First-principles data

Compound & Space group & Method & net magnetic moment μ [μ_B/atom] \\
\hline
AlScF6 & R-3 & r²SCAN & 0.00 \\
ZnCdHg & I4mm & r²SCAN & 0.00 \\
Be3SrO4 & P-62c & r²SCAN & 0.00 \\
Cd4Sb3As & Pc & r²SCAN+rVV10 & 0.00 \\